Compound, Space group, Method, Largest principal value of Z*(Nb) [e], Largest principal refractive index
NbO2, P21/c, derived from perturbation theory for the dielectric response (r2SCAN), 8.27, 3.45